DFT results

Within HSE12s, the (101) surface plane of Fe2 Mg1 Sc3 (No. 123) (slab thickness = 11.9 Å) (remark: doubtful) is found to have a workfunction of 3.35 eV.